## WZr$_5$ (No. 12)
HSE06 results
calculated band gap: 0.00 eV

## magnesium fluoride (MgF$_2$) (No. 227)
HISS results
calculated band gap: 9.64 eV
lab value: MgF2 (P42/mnm): band gap = 12.2 eV

## 3C-silicon carbide (No. 216), under biaxial strain of +1.5% in the (110) plane
HSE06 results
calculated band gap: 2.11 eV
lab value: unstrained SiC (β (cubic, diamond-type), F-43m): band gap = 2.2 eV

## Cd$_2$Au$_2$La (No. 139), lattice parameters set to LaAu$_2$Ag$_2$ values
HSE06 results
calculated band gap: 0.00 eV

## BiAsSeTe$_2$ (No. 166)
HISS+SOC results
calculated band gap: 0.17 eV

## MnCo2AuN (P4/mmm)
r2SCAN results
calculated band gap: 0.00 eV

## LiICl (P1)
HSE06 results
calculated band gap: 2.67 eV

## SnGeTe$_4$ (No. 112)
WC results
calculated band gap: 0.00 eV